rhombohedral Pd₂Cu₃Ni₂ (R3m, No. 160) / r2SCAN+rVV10 / density of states within about 0.2 eV of the Fermi level: 0.727 states/eV per atom / spin polarisation near the Fermi level: -49.27 % / largest spin moment on one atom: 0.928 μB
cubic LiZrIrSi (F-43m, No. 216) / MACE-MPA-0 (machine-learned potential) / bulk modulus: 206 GPa
orthorhombic Mo₃VS₈ (Imm2, No. 44) / rev-vdW-DF2 / volume: 17.6 Å³ per atom
cubic LiCu₃ (Pm-3m, No. 221), lattice parameters set to AuCu₃ values / SevenNet-l3i5 (machine-learned potential) / longitudinal speed of sound in a polycrystal: 3.763 km/s / transverse speed of sound in a polycrystal: 2.004 km/s / elastic Debye temperature: 280.4 K